With PBEsol, we obtain for the CrIr$_{2}$Pd(11$\bar{2}$0) surface [R$\bar{3}$m, #166] (t$_{film}$ = 8.0 Å) a DOS within ~0.2 eV of E$_{F}$ of 0.980 states/eV per atom.
Calculations on the (110) surface of Mn3Pt2Ni5 [Pmmm] (6.3 Å film) with r²SCAN yield a DOS within ~0.2 eV of E$_{F}$ of 0.648 states/eV per atom, a spin polarization near the Fermi level of -55.84 % and a max. atomic spin moment m$_{s}$ of 4.056 μ_B.
With HSE12s, we obtain for the (110) surface of Y4HfN5 [I4/m] (16.0 Å film) a DOS within ~0.2 eV of E$_{F}$ of 0.223 states/eV per atom.
Calculations on the PtNi$_{2}$CuAl$_{4}$(110) surface [P4mm, #99] (t$_{film}$ = 8.2 Å) with HSE06 yield a DOS within ~0.2 eV of E$_{F}$ of 0.364 states/eV per atom.
With optB88-vdW, we obtain for the Fe$_{4}$ZnGa(010) surface [C2/m, #12] (t$_{film}$ = 8.1 Å) a DOS within ~0.2 eV of E$_{F}$ of 0.694 states/eV per atom, a spin polarization near the Fermi level of -30.17 % and a max. atomic spin moment m$_{s}$ of 2.620 μ_B.
Calculations on the (100) surface of HfSbTe [Immm] (5.8 Å film) with r2SCAN+rVV10 (remark: doubtful) yield a DOS within ~0.2 eV of E$_{F}$ of 0.372 states/eV per atom.
Calculations on the (110) surface of Ca3Ga4Si2 [C2/m] (7.8 Å film) with rMS-RPBEl yield a DOS within ~0.2 eV of E$_{F}$ of 0.481 states/eV per atom.
With LDA, we obtain for the Au$_{2}$Cu(001) surface [I4/mmm, #139] (t$_{film}$ = 11.4 Å) (remark: doubtful) a DOS within ~0.2 eV of E$_{F}$ of 0.264 states/eV per atom.